fluorite magnesium fluoride (Fm-3m), [110] axis strained uniaxially by -1% by PET-OMAD-S (machine-learned potential) => minimum optical phonon frequency ω<sub>min</sub> at the Γ point (imaginary modes negative) 239.4 cm⁻¹
YAu<sub>2</sub>Cd (Fm-3m) by DFT (PBEsol) => minimum optical phonon frequency ω<sub>min</sub> at the Γ point (imaginary modes negative) 67.58 cm⁻¹